With G0W0 with spin-orbit coupling, we obtain for RbPbNb₃MoO₁₂ (space group R3m) a theoretical energy gap of 3.7 eV.

Calculations on RbScTi₂O₆ (space group P2₁/m) with PBE0 yield a V/N of 15 Å^3/atom.

Calculations on spinel magnesium cobaltite (element: O, hole: whole) with r2SCAN, with a whole hole yield a position of the first maximum in the first derivative of the full-core-hole O K-edge XAS spectrum of 530.7 eV, a position of the first O K-edge XANES peak (full core hole) of 531.1 eV, an O K-edge XANES first-peak cross section (full core hole) of 1.462 Mb and an energy of the strongest O K-edge peak (full core hole) of 531.1 eV.

Calculations on Sc₂SnSe₄ (space group Cmcm) with Meep, on r2SCAN+rVV10 with the gap of HSE06 yield an extinction ratio of the wire grid at 365 nm of 30.6 dB and a wire grid polarizer transmission (365 nm) of 62 %.